Calculated properties

evGW0@r²SCAN gives stannite Cu2ZnSiTe4 in I-42m (at 1.5 GPa) a calculated smallest direct gap of 1.019 eV. When Cu2ZnSiTe4 (tetragonal, I-42m) at ambient pressure is measured, the band gap is 1.47 eV.
HSE06 gives Al7As2Sb5 in No. 160 (uniaxial strain ∥ [11-20]: +1%) a calculated smallest direct gap of 1.050 eV, an energy relative to the unstrained cell of 0.781 meV/atom and a uniaxial stress, positive in tension of 0.908 GPa.
HSE06 gives HfOSe in No. 129 (in the HfOS lattice) a calculated smallest direct gap of 1.170 eV.
HSE06+D3 predicts that orthorhombic SiS2 has a calculated smallest direct gap of 4.504 eV.
r2SCAN gives MoN2 in No. 194 (pressurized to 20 GPa) a calculated smallest direct gap of 1.475 eV.
DD-r²SCANH predicts that Al3As2Sb in I-4m2 has a calculated smallest direct gap of 2.020 eV.
HSE06 gives stannite Cu2ZnGeS4 in I-42m (-0.5% biaxial strain in the (001) plane) a calculated smallest direct gap of 1.729 eV, an energy relative to the unstrained cell of 0.296 meV/atom and a mean in-plane stress, positive in tension of -0.511 GPa. When unstrained Cu2ZnGeS4 (stannite, I-42m) is measured, the band gap is 2.25 eV (300 K, direct).
r²SCAN+SOC predicts that Zn5S3Te2 in C2 (-3% uniaxial strain along [010]) has a calculated smallest direct gap of 1.894 eV.
optB88-vdW predicts that ScAuS2 in No. 156 has a calculated smallest direct gap of 1.129 eV.
r2SCAN gives Sr2OIBr in No. 46 (-1.5% (100) biaxial strain) a calculated smallest direct gap of 4.196 eV.
HSE06 predicts that LiBaP in P4/nmm (on the lattice of LiBaAs) has a calculated smallest direct gap of 1.060 eV.
DD-r²SCANH predicts that MgTiRhIn in No. 216 has a calculated smallest direct gap of 1.464 eV.